Simulation summary

HSE predicts that Nb₄VN₅ (P6̄m2, #187) has a lowest optical phonon frequency at Γ (imaginary shown as negative) of 119.0 1/cm.

Stillinger-Weber (force field) predicts that ZnHg₂CdS₄ (Cm, #8) (-1% uniaxial strain along [100]) has a lowest optical phonon frequency at Γ (imaginary shown as negative) of 62.57 1/cm.